Simulation summary

CuAl2 (copper dialuminide) [#140], gallium at the aluminum position; r2SCAN; point-defect relaxation volume from a 192-site supercell calculation 0.7 Å³; separation between the defect atom and its nearest Cu neighbour 2.57 Å; Bader charge of the Ga defect atom -0.27 e
coherently strained V film on clean Ta-terminated θ-TaN(0001); r²SCAN+rVV10 (remark: this method missed its lab check on wetting; the slab's magnetism may be an artefact); energy per atom to add ML 1, referenced to strain-free bulk metal (negative if wetting) -0.03 eV; per-atom energy of added monolayer 2 with the unstrained bulk metal as zero -0.04 eV; per-atom energy of added monolayer 3 with the unstrained bulk metal as zero 0.21 eV; surface energy change Δγ at 1 ML, with the film metal referenced to its bulk -0.06 J m-2; cohesive energy per atom of the first monolayer on the substrate, including film–substrate bonding, vs. free atoms (positive = bound) 4.94 eV
bimolecular gas-phase insertion step SiF2 + NbBr5 → Nb(SiBrF2)Br4; ωB97X-D3(BJ); reaction entropy change ΔS at 298 K and a pressure of 1 bar -171.0 J/(mol K); ΔZPVE from reactants to products 7.9 kJ/mol
gas-phase reaction Y(iPr)3 → YH(iPr)2 + propene; ωB97M(2)//PBE0-D3(BJ) (remark: not checked against measurements); molar enthalpy of reaction, Δ_rH_m, at 298 K 96.8 kJ/mol
organosilicate glass (SiCOH) with two methyl groups to three Si (modelled as Si27C18O45H54), reaction Si-CH3 + H2O → Si-OH + CH4 of one molecule with one Si-CH3 bond, mean over 3 typical bonds; r²SCAN+rVV10 (remark: this method missed its lab check on reaction energies; the glass is a bond-switching model); reaction energy E_rxn (w.r.t. the isolated molecule and bare glass, by-product outgassed, negative if downhill) -1.21 eV
AlN(0001) with 3/4 ML NH2 and 1/4 ML NH3 on the top-layer Al atoms, reaction N-H* + Ru(acac)2(CO)2 → N-Ru(acac)(CO)2* + Hacac (Ru(acac)2(CO)2 = bis(acetylacetonato)dicarbonylruthenium), 1.00 nm² cell, gas at 10 Pa; transition-state theory on optB88-vdW//r²SCAN+rVV10 (remark: r2SCAN+rVV10 missed its lab check on sticking probabilities; a higher saddle may lie on the way; crowded by its periodic images; no saddle was found; the polar slab has an unscreened field); lg(r_net / s⁻¹) per site, competing pathways excluded, T = 150 °C -7.7; lg(r_net / s⁻¹) per site, competing pathways excluded, T = 250 °C -5.8; lg(r_net / s⁻¹) per site, competing pathways excluded, T = 350 °C -4.7; lg(r_net / s⁻¹) per site, competing pathways excluded, T = 450 °C -4.1
clean NiSi(010) surface (indexed in Pnma with b as the shortest axis), surface Si atom (bonded to 4 Ni and Si, and to C of the adsorbate; 0.1 Å above the adsorbate-free surface's top heavy atom; one of 2 alike) beside intact adsorbed thiophene, coverage 0.89 per nm²; r²SCAN on r²SCAN+rVV10 geometries (remark: the thin slab distorts; the surface is metastable, as it has a lower form); ground-state Bader charge of Si 0.84 e; atoms-in-molecules (AIM) charge on Si with the core vacancy present and its charge counted -0.07 e; initial-state Si 2p3/2 CLS range over like atoms (max − min) 0.16 eV
oxidation of the Si–H bond in the SiGe cluster model SiH(GeH3)F–H by H2O2 in aqueous solution, 3 further explicit waters, etchant at 1 mol/L, multistep oxidation; PBE0-D3(BJ)/SMD//B3LYP-D4 (remark: this method missed its lab check; in ωB97M-V/SMD it lies below a neighboring minimum, so is no barrier from that side); ΔG at 25 °C from the separated reactants to the first transition state (Si–O bond formation with hydrogen transfer) 30.0 kJ/mol
grain-boundary self-diffusion of Ir along the Σ5 (310)[001] STGB in fcc Ir; r2SCAN (remark: this method missed its lab check); Ea along [001], with any defect formation energy included 2.15 eV; Ea along [1-30], with any defect formation energy included 2.09 eV; activation energy difference relative to bulk diffusion, along the easiest direction -2.24 eV
the gas-phase reaction Si(CH2Ph)(NMe2)3 → Si(NMe2)3 + CH2Ph; PBE0-D3(BJ); bond-breaking enthalpy at 298 K 318.6 kJ/mol; molar reaction entropy Δ_rS_m at 298 K and 1 bar 210 J/(mol K)
β-silicon nitride, iridium at the silicon position, charge +1, atom: Ir with 4 N at 1.84 to 1.98 Å, part of the defect; r²SCAN ΔSCF (remark: such values missed their lab check, which had only other elements; the frozen core may make Ir's shifts too large); Ir 4f BE shift due to initial-state effects, relative to the Ir_i defect at q = -3 7.49 eV
SiOCH model surface of methylated a-SiO2 (2.8 Si-CH3/nm², 1.4 OH/nm²), reaction Ru(PhEt)(Et-chd) → Ru(PhEt)* + Et-chd (Ru(PhEt)(Et-chd) = (1-ethyl-1,4-cyclohexadiene)(ethylbenzene)ruthenium), 1.45 nm² cell, gas at 10 Pa; transition-state theory on optB88-vdW//r²SCAN+rVV10 (remark: r2SCAN+rVV10 missed its lab check on sticking probabilities; a lower path may exist; an upper limit; from a constrained structure, not a true saddle; one patch of a glass that a learned potential made; other bonds change too; the final products' energy is unknown; the product isn't quite the equation's; the slab may have a lower form; with estimated vibrations); lg(r_net / s⁻¹) per site, competing pathways excluded, T = 150 °C -11.6; lg(r_net / s⁻¹) per site, competing pathways excluded, T = 250 °C -9.9; lg(r_net / s⁻¹) per site, competing pathways excluded, T = 350 °C -8.7; lg(r_net / s⁻¹) per site, competing pathways excluded, T = 450 °C -7.8